trigonal tantalum tungsten titanium carbide (Ta3WTi2C6) in P-3m1, +1% strain along the [11-20] axis, no transverse cell relaxation | DFT-r2SCAN | density of states within about 0.4 eV of the Fermi level: 0.320 states/eV per atom | energy relative to the unstrained cell: 1.969 meV/atom | uniaxial stress, positive in tension: 5.742 GPa
rhombohedral Co-Ag-Au compound CoAgAu5 in R3m, ferromagnetic | v2-sregTM | density of states within about 0.4 eV of the Fermi level: 0.452 states/eV per atom | spin polarisation near the Fermi level: -40.03 % | largest spin moment on one atom: 1.925 μB
triclinic C12H12Br4CuN2 in P-1, (100) plane strained biaxially by +1.6% | PBEsol+D3(BJ) (remark: doubtful: a missing or small moment may come from starting with too little spin, or none) | density of states within about 0.4 eV of the Fermi level: 0.093 states/eV per atom
trigonal tantalum niobium sulfide (TaNbS4) in P-3m1, (0001) in-plane biaxial strain of +2%, no out-of-plane cell relaxation | rVV10 | density of states within about 0.4 eV of the Fermi level: 0.723 states/eV per atom | energy relative to the unstrained cell: 11.98 meV/atom | mean in-plane stress, positive in tension: 4.478 GPa
monoclinic SnGa2GeSb2Te8 in Pm | DFT (LDA) | density of states within about 0.4 eV of the Fermi level: 0.296 states/eV per atom
tetragonal Nb2CoLaO7Br in P4/mmm, (001) plane strained biaxially by -0.75% | DFT-PBEsol | density of states within about 0.4 eV of the Fermi level: 0.360 states/eV per atom | spin polarisation near the Fermi level: -67.32 % | largest spin moment on one atom: 2.402 μB | energy relative to the unstrained cell: 1.089 meV/atom | mean in-plane stress, positive in tension: -1.524 GPa
Ba3Nb2SnO9 in P-3m1, +2% biaxial strain in the (10-10) plane, other dimensions held | DFT-r2SCAN | density of states within about 0.4 eV of the Fermi level: 0.303 states/eV per atom | energy relative to the unstrained cell: 12.76 meV/atom | mean in-plane stress, positive in tension: 7.333 GPa
trigonal tantalum tin sulfide (TaSn4S10) in P-3m1 | rev-vdW-DF2 | density of states within about 0.4 eV of the Fermi level: 0.169 states/eV per atom
monoclinic Ni-Zn compound Ni7Zn3 in C2/m, AFM stacking of FM (010) layers | DFT-HSE06 (remark: doubtful: a label or description may not fit the structure that was computed) | density of states within about 0.4 eV of the Fermi level: 0.299 states/eV per atom | largest spin moment on one atom: 0.986 μB
tetragonal Np-Ni-Sn compound NpNi2Sn2 in I4/mmm | DFT-HSE06 | density of states within about 0.4 eV of the Fermi level: 0.501 states/eV per atom
NiVO4 in P2/c, at 4.5 GPa | DFT-PBEsol | density of states within about 0.4 eV of the Fermi level: 0.444 states/eV per atom | spin polarisation near the Fermi level: 30.91 % | largest spin moment on one atom: 0.547 μB
triclinic C18H12N2Se2 in P-1 | mBEEF | density of states within about 0.4 eV of the Fermi level: 0.059 states/eV per atom
tetragonal Pu-Ga compound PuGa in I4/mmm | PBEsol+SOC | density of states within about 0.4 eV of the Fermi level: 2.169 states/eV per atom | largest spin moment on one atom: 4.830 μB | largest orbital moment on one atom, in size: 2.048 μB
hexagonal magnesium nickel telluride (MgNi2Te3) in P6322 | DFT-r2SCAN | density of states within about 0.4 eV of the Fermi level: 0.583 states/eV per atom
monoclinic iron niobium sulfide (FeNb2S6) in Cc | r2SCAN+D3(BJ) | density of states within about 0.4 eV of the Fermi level: 0.279 states/eV per atom | spin polarisation near the Fermi level: 6.40 % | largest spin moment on one atom: 1.555 μB | energy relative to the Cm order with 67% unlike pairs: 28.89 meV/atom
orthorhombic Ir-Pt-Cu-Al compound IrPtCuAl3 in Cmmm | DFT-PBEsol | density of states within about 0.4 eV of the Fermi level: 0.304 states/eV per atom
tetragonal Ga2Ir4Ba4SiGe in I4mm | r2SCAN+SOC | density of states within about 0.4 eV of the Fermi level: 0.537 states/eV per atom
D024 Pt3Ti, under +2.25% shear between [0001] and [11-20] | DFT-PBEsol | density of states within about 0.4 eV of the Fermi level: 0.560 states/eV per atom | energy relative to the unstrained cell: 2.335 meV/atom | shear stress: 2.233 GPa
orthorhombic Cu4CaSbAs in Cmmm, under 12 GPa pressure | WC | density of states within about 0.4 eV of the Fermi level: 0.228 states/eV per atom
triclinic Sb6SeS5 in P1 | r2SCAN+D3(BJ) | density of states within about 0.4 eV of the Fermi level: 0.096 states/eV per atom
hexagonal V-Ni-Bi compound VNiBi in P63/mmc | DFT (LDA) (remark: not the ground state) | density of states within about 0.4 eV of the Fermi level: 1.082 states/eV per atom | spin polarisation near the Fermi level: 16.45 % | largest spin moment on one atom: 1.321 μB
orthorhombic Ta-Ir compound TaIr3 in Pmmn | OFR2 | density of states within about 0.4 eV of the Fermi level: 0.615 states/eV per atom
orthorhombic Sn2Si4C5Ge in Pmm2, under 10 GPa pressure | DFT-HSE06 | density of states within about 0.4 eV of the Fermi level: 0.067 states/eV per atom
trigonal Re2W2S3Te5 in P3m1 | r2SCAN+rVV10 | density of states within about 0.4 eV of the Fermi level: 0.307 states/eV per atom | spin polarisation near the Fermi level: 29.59 % | largest spin moment on one atom: 0.782 μB
SrAl6Zn4 in P-6m2 | OFR2 (remark: doubtful) | density of states within about 0.4 eV of the Fermi level: 0.355 states/eV per atom
2H-TaS2 in P63/mmc | optB88-vdW | density of states within about 0.4 eV of the Fermi level: 0.631 states/eV per atom | energy relative to the Fmm2 structure: -2.54 meV/atom
Hf2NbSnS8 in P2/m, +2% uniaxial strain along [001] | rVV10 | density of states within about 0.4 eV of the Fermi level: 0.273 states/eV per atom | energy relative to the unstrained cell: 2.649 meV/atom | uniaxial stress, positive in tension: 1.958 GPa
tetragonal Ni-Au-Cu-In compound NiAuCuIn in P4222 | optB88-vdW | density of states within about 0.4 eV of the Fermi level: 0.421 states/eV per atom
orthorhombic Mn-Fe-Pd-Ni compound Mn3FePd2Ni6 in Pmm2 | DFT-HSE06 | density of states within about 0.4 eV of the Fermi level: 0.276 states/eV per atom | spin polarisation near the Fermi level: -30.88 % | largest spin moment on one atom: 4.043 μB
orthorhombic Os3O6Br5Cl in Fmm2, +2% uniaxial deformation along [100] | TM | density of states within about 0.4 eV of the Fermi level: 0.678 states/eV per atom
tetragonal chromium boride (Cr5B3) in I4/mcm, (001) plane strained biaxially by +1.5% | SCAN+rVV10 | density of states within about 0.4 eV of the Fermi level: 0.750 states/eV per atom | energy relative to the unstrained cell: 7.788 meV/atom | mean in-plane stress, positive in tension: 9.324 GPa
rhombohedral Cu-Rh-Al compound CuRh5Al9 in R3 | LAK | density of states within about 0.4 eV of the Fermi level: 0.411 states/eV per atom